First-principles data

We ran GGA-PBE on Y$_2$Fe$_2$Co$_{15}$ (R-3m, #166) and found that its lattice constant a is 8.319 Å and its lattice constant c is 12.08 Å. When Al$_2$PAs (R3m, #160) ((11-20) plane strained biaxially by +0.75%) is calculated with GGA-PBEsol, the lattice constant a is 3.959 Å, the lattice constant c is 19.46 Å, the density is 3.033 g/cm³, the mean distance to the nearest neighbour is 2.401 Å, the shortest distance from As to its first shell of neighbours is 2.438 Å and the longest distance from As to its first shell of neighbours is 2.469 Å. We ran PBE+D3(BJ) on In2SeS (Pm) (-3% uniaxial strain along [100]) and found that its lattice constant a is 6.642 Å, its lattice constant b is 4.001 Å, its lattice constant c is 8.605 Å, its density is 5.161 g/cm³, its mean distance to the nearest neighbour is 2.557 Å and its shortest distance from Se to its first shell of neighbours is 2.636 Å. We ran GGA-PBE on HfWVC$_3$ (P-3m1, #164) (at 15 GPa) and found that its lattice constant a is 3.060 Å, its lattice constant c is 15.01 Å, its density is 12.26 g/cm³ and its mean distance to the nearest neighbour is 2.143 Å. When ReMoO$_6$ (P4/nmm, #129) is calculated with r²SCAN, the lattice constant a is 5.290 Å, the lattice constant c is 7.724 Å, the density is 5.810 g/cm³, the mean distance to the nearest neighbour is 1.807 Å, the shortest distance from Re to its first shell of neighbours is 1.749 Å and the longest distance from Re to its first shell of neighbours is 2.076 Å. We ran PBE+D3(BJ) on WMoS$_2$Se$_2$ (P-6m2, #187) ((0001) plane strained biaxially by -1%) and found that its lattice constant a is 3.182 Å, its lattice constant c is 12.46 Å, its density is 7.627 g/cm³, its mean distance to the nearest neighbour is 2.462 Å, its shortest distance from Se to its first shell of neighbours is 2.518 Å and its longest distance from Se to its first shell of neighbours is 2.518 Å. When Sc$_6$AlN$_7$ (C2/m, #12) is calculated with GGA-PBEsol, the lattice constant a is 13.64 Å, the lattice constant b is 3.122 Å, the lattice constant c is 7.646 Å, the density is 4.347 g/cm³, the mean distance to the nearest neighbour is 2.184 Å and the β of the conventional cell is 112.2 °. When SrLa$_2$Cu$_2$O$_6$ (I4/mmm, #139) is calculated with GGA-PBEsol, the lattice constant a is 3.826 Å, the lattice constant c is 19.69 Å, the density is 6.780 g/cm³, the mean distance to the nearest neighbour is 2.116 Å, the shortest distance from O to its first shell of neighbours is 1.913 Å and the longest distance from O to its first shell of neighbours is 2.302 Å. In the lab, SrLa2Cu2O6 (I4/mmm) shows a = 3.865, c = 19.941 Å. We ran GGA-PBE on Ca₂CuO₄Sb (P4/mmm, No. 123) (under 15 GPa) and found that its lattice constant a is 4.069 Å, its lattice constant c is 5.893 Å, its density is 5.606 g/cm³, its mean distance to the nearest neighbour is 2.137 Å, its shortest distance from Sb to its first shell of neighbours is 2.035 Å and its longest distance from Sb to its first shell of neighbours is 2.035 Å. When CdHgZnS$_3$ (P3m1, #156) ((0001) plane strained biaxially by -1%) is calculated with GGA-PBE, the lattice constant a is 4.047 Å, the lattice constant c is 10.17 Å, the density is 5.464 g/cm³, the mean distance to the nearest neighbour is 2.458 Å, the shortest distance from Zn to its first shell of neighbours is 2.343 Å and the longest distance from Zn to its first shell of neighbours is 2.439 Å. When Cd$_5$SeTe$_4$ (I4/mmm, #139) (at 4 GPa) is calculated with r²SCAN, the lattice constant a is 4.160 Å, the lattice constant c is 29.56 Å, the density is 7.475 g/cm³, the mean distance to the nearest neighbour is 2.881 Å, the shortest distance from Se to its first shell of neighbours is 2.780 Å and the longest distance from Se to its first shell of neighbours is 2.941 Å. We ran GGA-PBE on EuSrSeTe (R3m) (-1.5% uniaxial strain along [0001]) and found that its lattice constant a is 4.548 Å, its lattice constant c is 22.00 Å, its density is 5.641 g/cm³, its mean distance to the nearest neighbour is 3.156 Å, its shortest distance from Sr to its first shell of neighbours is 3.165 Å and its longest distance from Sr to its first shell of neighbours is 3.300 Å. We ran PBE+U on Mg2NiOF4 (Cmc21) and found that its lattice constant a is 3.824 Å, its lattice constant b is 10.01 Å and its lattice constant c is 10.27 Å. We ran GGA-PBEsol on Ga$_2$PAs (Pmn2$_1$, #31) (uniaxially strained by +1.6% along [010]) and found that its lattice constant a is 3.924 Å, its lattice constant b is 7.978 Å, its lattice constant c is 5.495 Å, its density is 4.736 g/cm³, its mean distance to the nearest neighbour is 2.384 Å and its shortest distance from Ga to its first shell of neighbours is 2.367 Å. We ran GGA-PBE on InGaSbAs (Pmm2, #25) and found that its lattice constant a is 4.360 Å, its lattice constant b is 4.392 Å, its lattice constant c is 6.234 Å, its density is 5.303 g/cm³ and its mean distance to the nearest neighbour is 2.627 Å. When IrPtSi$_2$ (P2$_1$/m, #11) is calculated with GGA-PBEsol, the lattice constant a is 5.420 Å, the lattice constant b is 3.550 Å, the lattice constant c is 6.035 Å, the density is 12.68 g/cm³, the mean distance to the nearest neighbour is 2.408 Å and the β of the conventional cell is 90.63 °.